Within HSE06, hexagonal YZnIn in P-6m2, #187 is found to have a density of states within about 0.2 eV of the Fermi level of 0.469 states/eV per atom and a mean Fermi velocity of 7.119 10⁵ m/s.